Simulation summary

Crystal, Symmetry, Theory, Result
SrCaPd4Sn2, "P-6m2, no. 187", DFT (r2SCAN), states at the Fermi level per eV per atom of its element (Sr 4d) 0.34; states at the Fermi level per eV per atom of its element (Ca 3d) 0.25; states at the Fermi level per eV per atom of its element (Pd 4d) 0.26; states at the Fermi level per eV per atom of its element (Sn 5s) 0.040; states at the Fermi level per eV per atom of its element (Sn 5p) 0.83
Sc2Fe3Ru, "R-3m, no. 166", DFT (r2SCAN), states at the Fermi level per eV per atom of its element (Sc 3d) 0.27; states at the Fermi level per eV per atom of its element (Fe 3d) 0.38; states at the Fermi level per eV per atom of its element (Ru 4d) 0.58
Hf2Ir, "I4/mcm, no. 140", DFT (r2SCAN), states at the Fermi level per eV per atom of its element (Hf 5d) 0.94; states at the Fermi level per eV per atom of its element (Ir 5d) 0.37
YbPtAs, "P6_3/mmc, no. 194", DFT (r2SCAN), states at the Fermi level per eV per atom of its element (Yb 5d) 0.27; states at the Fermi level per eV per atom of its element (Yb 4f) 3.02; states at the Fermi level per eV per atom of its element (Pt 5d) 0.34; states at the Fermi level per eV per atom of its element (As 4s) 0.026; states at the Fermi level per eV per atom of its element (As 4p) 0.42